First-principles data

Within GGA-PBE, the sodium strontium indium phosphide NaSrIn3P4 (P-43m) is found to have a Voigt–Reuss–Hill shear modulus of 13.32 GPa, a VRH-averaged elastic modulus E of 36.29 GPa, an elastic constant C11 of 66.18 GPa, an elastic constant C12 of 32.85 GPa and an elastic constant C44 of 11.46 GPa.
Within PET-OMat-S (machine-learned potential), CsYZn8 intermetallic (C2/m) is found to have a Voigt–Reuss–Hill shear modulus of 11.88 GPa and a VRH-averaged elastic modulus E of 29.60 GPa.
Nb2WHfO8 (C2/m) was studied in PET-OMat-S (machine-learned potential), where its Voigt–Reuss–Hill shear modulus equals 75.48 GPa, its VRH-averaged elastic modulus E equals 202.2 GPa, its Poisson's ratio νH in the Hill approximation equals 0.340, its polycrystalline longitudinal sound velocity equals 6.462 km/s, its polycrystalline transverse sound velocity equals 3.185 km/s and its Debye temperature from elastic constants equals 457.8 K.
Within MACE-MPA-0 (machine-learned potential), the palladium nickel silicide PdNi2Si3 (P4mm) is found to have a Voigt–Reuss–Hill shear modulus of 55.23 GPa, a VRH-averaged elastic modulus E of 148.1 GPa, an elastic constant C11 of 175.6 GPa, an elastic constant C12 of 144.5 GPa, an elastic constant C13 of 114.7 GPa and an elastic constant C33 of 329.2 GPa.
Pb2ZrTiO6 (P4mm) was studied in r²SCAN+rVV10, where its Voigt–Reuss–Hill shear modulus equals 52.43 GPa, its VRH-averaged elastic modulus E equals 137.7 GPa, its elastic constant C11 equals 263.3 GPa, its elastic constant C12 equals 82.89 GPa and its elastic constant C13 equals 89.18 GPa. Experiment gives PbZr0.5Ti0.5O3 (alloy) a shear modulus of 30 GPa (ceramic, sample possibly porous).
the gallium phosphide GaP (P63/mmc) (under 1.5 GPa) was studied in r²SCAN+rVV10, where its Voigt–Reuss–Hill shear modulus equals 24.20 GPa, its VRH-averaged elastic modulus E equals 63.24 GPa, its elastic constant C11 equals 229.8 GPa, its elastic constant C12 equals 107.8 GPa and its elastic constant C13 equals 5.09 GPa. Experimentally, GaP (F-43m) at ambient pressure has a shear modulus of 56.5 GPa. Experimentally, GaP (zincblende, F-43m) at ambient pressure has a Young's modulus of 142.9 GPa (isotropic polycrystal average).
In2AlAs3 (P3m1) was studied in SevenNet-0 (machine-learned potential), where its Voigt–Reuss–Hill shear modulus equals 21.01 GPa, its VRH-averaged elastic modulus E equals 55.23 GPa, its elastic constant C11 equals 82.61 GPa, its elastic constant C12 equals 37.14 GPa, its elastic constant C13 equals 31.74 GPa and its elastic constant C33 equals 80.35 GPa.
the yttrium aluminum oxide YAlO3 (R32) was studied in r²SCAN, where its Voigt–Reuss–Hill shear modulus equals 81.24 GPa, its VRH-averaged elastic modulus E equals 213.0 GPa, its elastic constant C11 equals 333.6 GPa, its elastic constant C12 equals 160.0 GPa and its elastic constant C13 equals 124.2 GPa.